First-principles data

crystal, symmetry, system, method, remark, result, expt.
MoSeTe, Cm, "sheet, 1 layer", rev-vdW-DF2, -, electron effective mass m* 0.64 mₑ, -
AlB2GaN4, P3m1, -, PET-MAD-S 1.6 (machine-learned potential), -, "elastic stiffness c44 125.4 GPa; isotropic Poisson ratio (VRH) 0.273; theoretical Vickers hardness (H_v, empirical model) 21.22 GPa; speed of sound (longitudinal, polycrystalline) 10.22 km s⁻¹; transverse elastic wave velocity in the polycrystal 5.709 km s⁻¹; Debye temperature from elastic constants 931.0 K", -
In3K(110), Fm-3m, t_film = 8.0 Å, DFT (PBE), doubtful, N(E) within ~0.2 eV of E_F 0.431 states/eV per atom, -
ordered Hf0.5Ti0.5O2, P4/nbm, -, PET-OMAD-S (machine-learned potential), -, volume per atom 10 Å³ per atom, -
BNbO4, I41/amd, -, DFT (PBE), -, ΔE_f -2.6 eV per atom, -
β-NOTa(001), P21/c, t_film = 5.2 Å, PBE0@PBE, -, IP 7.5 eV, -
O5TaV(010), P21/m, t_film = 3.7 Å, HSE06 hybrid DFT, -, calculated minimum vertical band gap 3.368 eV, -
Al2As4In3P, R3m, -, DFT (PBE), doubtful: the gap is so narrow that the bands may be crossed or inverted, calculated minimum vertical band gap 0.142 eV, -
chalcopyrite ZnSiP2, I-42d, "(110) surface, 3.8 Å film", DFT (PBE), doubtful: it includes the strain energy of another functional's geometry, γ_surf 0.7 J/m2, -
CuO2Ti(11-20), R-3m, t_film = 8.7 Å, DFT (PBEsol), -, N(E) within ~0.2 eV of E_F 0.515 states/eV per atom, -
MgI2, -, "neutral Mg vacancy in a sheet, 36-atom cell, I-rich", DFT-LDA, doubtful: it includes the strain energy of another functional's geometry, defect formation enthalpy ΔH_f 1.1 eV, -
SiGeO4, P21, "(100) surface, 4.3 Å film", r2SCAN meta-GGA, -, average nearest-neighbour interatomic distance 1.641 angstrom; slab thickness between the outermost nuclei 2.451 angstrom; shortest interatomic distance d_min 1.605 angstrom, -
C2Si, P3m1, "neutral V_C (site 1 of 4), biaxial ε_∥ = -1.2% in (0001) ({111} in cubic indices), 24 atoms/cell, Si-rich chemical potentials", DFT (PBE), -, defect formation enthalpy ΔH_f 1.8 eV, -
ordered InAs0.6Sb0.4, Cm, -, LAK, doubtful: it includes the strain energy of another functional's geometry, ΔE_f -0.4 eV per atom, -
rock-salt magnesium sulfide(001), Fm-3m, t_film = 10.4 Å, DFT (PBEsol), -, CBM depth below vacuum 2.8 eV, -
Al5GaN6(10-10), P31m, t_film = 9.4 Å, HSE06 hybrid DFT, -, CBM depth below vacuum 2.5 eV, -
hexagonal lithium iodide(10-10), -, t_film = 7.9 Å, TPSS, -, IP 6.7 eV, LiI (Fm-3m): ionisation energy = 7.3 eV (photoemission threshold)
L12 FeNi3(111), Pm-3m, t_film = 8.2 Å, DFT-LDA, -, largest local spin magnetic moment μ_spin 2.854 μB, -
C2Hf3N2Ti, P4mm, "Se_N (next to 2 Hf and 4 Ti), substituted fraction x = 1/8", PBE+rVV10L, -, N(E) within ~0.4 eV of E_F 0.212 states/eV per atom, -
alpha-cesium bifluoride(100), -, t_film = 9.2 Å, DFT (PBEsol), -, CBM depth below vacuum 1.1 eV, -
CdGeSrTe4, -, "film with its surfaces parallel to the (100) planes, ca. 13 Å thick, in the ordered crystal's own setting", DFT (PBE), -, CBM depth below vacuum 4.8 eV, -
CaBeZnGe2, P4/nmm, "(100) surface, 4.0 Å film", DFT-LDA, -, E_vac − E_F 4.1 eV, -
AlGa3In2N6, P3m1, "Ge_N (site 5 of 6), 16.7% Ge-doped", RPBE, -, calculated energy of the lowest unoccupied state relative to the highest occupied state 0.000 eV, -
Cd6S7Zn, R3, "neutral V_Cd (site 2 of 2), relative to the pure elements, supercell of 28 atoms", PET-OMat-S (machine-learned potential), -, defect formation enthalpy ΔH_f 4.0 eV, -